[r2SCAN+rVV10 with HSE06 band edges] orthorhombic GeP₂ (#55), Si_P, Wyck. 4h, x/a = 0.11, y/b = 0.61, z/c = 0.5: number of unpaired electrons (q = 0) = 1, number of unpaired electrons (q = -1) = 0.00
[r2SCAN with HSE06 band edges] AlAsO4 (P3121), interstitial O, in the growth that favours it most: E_form (EF at midgap) = 3.29 eV
[r2SCAN+rVV10 with HSE06 band edges] tetragonal Mg₃CdTe₄ (#115), Va_Te, 2g site at (0, 0.5, 0.63), under growth conditions most favorable to the defect: E_form at the VBM (q = +2) = -0.20 eV, E_form at the VBM (q = +1) = 1.32 eV, E_form at the VBM (q = 0) = 2.02 eV, E_form at the VBM (q = -1) = 4.50 eV, E_form at the VBM (q = -2) = 7.25 eV, E_form at the VBM (q = -3) = 10.64 eV
[r2SCAN] spinel Sn₃N₄(100) (#227), outermost layer a half-occupied layer of Sn, subsurface 2 N: calculated Eg,surf = 0.00 eV
[HSE06] cubic MgO (#225), Ga_Mg–B_Mg: pair binding energy (p-type limit, EF = Ev, > 0 is attractive) = 0.02 eV, pair binding energy (EF = Ev + Eg/2, > 0 is attractive) = 0.02 eV, pair binding energy (neutral pair from neutral constituents, > 0 is attractive) = 1.44 eV
[r2SCAN] CaIrZn3 (P4/nmm), dilute Fe solute (remark: it replaces Zn): ΔH_soln (at solute saturation) = 0.92 eV, ΔV = -2.1 Å³ per solute atom, magnetic moment m of the solute = 3.1 μB
[HSE06] Ba2NbF8 (Cm), (130) surface, ending in F over F, from the bulk band edges: electron affinity (EA) = 3.15 eV
[r2SCAN] bixbyite In₂O₃ (#206), Hᵢ–N_O (remark: N_O–H_i(+6) is lower with its parts further apart; N_O–H_i(+6) may not be converged; the host may rearrange around N_O–H_i(+6)): metastable trap level Et − Ev (+5/+6) = -0.44 eV
[r2SCAN+rVV10] ZrTe0.75Se2.25 (P21/m), random alloy: ΔH_mix = 16.9 meV atom⁻¹, alloy interaction parameter = 0.120 eV per shared site, volumetric mass density = 5.85 g/cm^3, excess volume relative to Vegard's law = 2.0 %
[r2SCAN] orthorhombic Ti₂GeSi (#38), neutral Va_Ge, Ge-rich limit: defect formation energy (no ionic relaxation) = 2.72 eV
[HSE06] LaLuₓSc₁₋ₓO₃ (x = 0.875) (#62), random alloy: gap from the valence-band maximum to the conduction-band edge at zone-boundary k = (0.5, 0, 0.5) = 6.54 eV
[r2SCAN+rVV10] Ho6CoTe2 (P-62m): closest Ho–Co contact distance = 2.75 Å, closest Ho–Te contact distance = 3.18 Å
[r2SCAN+U+rVV10] trigonal Cr₃SBr₄Cl₃ (#156): calculated 1L band gap = 1.88 eV, calculated minimum spin-conserving direct band gap of the monolayer = 2.05 eV
[r2SCAN with HSE06 band edges] rhombohedral YZnPO (#166), Li_Zn, under the most favorable growth conditions for the defect: E_form (EF at midgap) = -0.27 eV
[HSE06] 4H-SiC (P63mc), O on C's site, site 2b at 1/3 2/3 0.44 (remark: further charges may be stable): PL FWHM (300 K, hole capture, initial charge +1) = 0.48 eV
[r2SCAN] Ca5(AsO4)3F (P-1), (101) surface, ending in half a plane of O over Ca, half a plane of O and O, from the bulk band edges: electron affinity (EA) = 1.72 eV